DFT results

CuInO (space group Cmme) | GGA-PBEsol | cell parameter a 5.944 angstrom | lattice parameter b 8.507 angstrom | density 6.321 g/cm3 | average nearest-neighbor distance ⟨dNN⟩ 1.992 angstrom
AlSc2N3 (space group Immm) | GGA-PBE | cell parameter a 3.085 angstrom | lattice parameter b 4.466 angstrom | unit-cell edge length c 9.237 angstrom | density 4.147 g/cm3 | average nearest-neighbor distance ⟨dNN⟩ 2.141 angstrom
Ni3As4O6F6 (space group I-43m) | PBE+U | cell parameter a 8.043 angstrom
AlInAg2O4 (space group P-1), C2/m ordering | GGA-PBE | cell parameter a 3.107 angstrom | lattice parameter b 5.477 angstrom | unit-cell edge length c 6.495 angstrom | density 6.578 g/cm3 | average nearest-neighbor distance ⟨dNN⟩ 2.024 angstrom
Al4AsSb3 (space group I-42m), +2.4% equibiaxial strain in (001) | GGA-PBEsol | cell parameter a 6.192 angstrom | unit-cell edge length c 11.77 angstrom | density 4.033 g/cm3 | average nearest-neighbor distance ⟨dNN⟩ 2.575 angstrom | shortest Al nearest-neighbour distance 2.509 angstrom | first-shell Al bond distance (max.) 2.704 angstrom
rhombohedral NbKO3 | GGA-PBEsol | cell parameter a 5.651 angstrom | unit-cell edge length c 6.948 angstrom | density 4.666 g/cm3; vs expt.: NbKO3 (orthorhombic, Amm2): density 4.621 g/cm³ (single crystal)
AlScO3 (space group P3m1) | PBE+D3(BJ) | cell parameter a 3.131 angstrom | unit-cell edge length c 6.564 angstrom | density 3.574 g/cm3 | average nearest-neighbor distance ⟨dNN⟩ 1.881 angstrom; vs expt.: AlScO3 (perovskite, Pnma): density 4.28 g/cm³
NbLuO4 (space group P-4m2), at 7.5 gigapascals | r²SCAN | cell parameter a 3.518 angstrom | unit-cell edge length c 5.239 angstrom | density 8.498 g/cm3 | average nearest-neighbor distance ⟨dNN⟩ 2.065 angstrom | shortest O nearest-neighbour distance 2.003 angstrom | first-shell O bond distance (max.) 2.531 angstrom
TmDyFe8C2 (space group P6/mmm) | GGA-PBE | cell parameter a 5.044 angstrom | unit-cell edge length c 6.762 angstrom
L10 GaMn (space group P4/mmm) | GGA-PBEsol | cell parameter a 2.687 angstrom | unit-cell edge length c 3.579 angstrom | density 8.011 g/cm3 | average nearest-neighbor distance ⟨dNN⟩ 2.610 angstrom | shortest Mn nearest-neighbour distance 2.610 angstrom | first-shell Mn bond distance (max.) 2.687 angstrom
CuNa3O3 (space group P42/mnm) | GGA-PBEsol | cell parameter a 9.164 angstrom | unit-cell edge length c 4.436 angstrom | density 3.219 g/cm3 | average nearest-neighbor distance ⟨dNN⟩ 2.013 angstrom | shortest Cu nearest-neighbour distance 1.823 angstrom | first-shell Cu bond distance (max.) 1.874 angstrom
CoPd3Se2Te2 (space group P3m1) | GGA-PBE | cell parameter a 3.977 angstrom | unit-cell edge length c 11.33 angstrom | density 8.466 g/cm3 | average nearest-neighbor distance ⟨dNN⟩ 2.652 angstrom | shortest Se nearest-neighbour distance 2.542 angstrom | first-shell Se bond distance (max.) 2.797 angstrom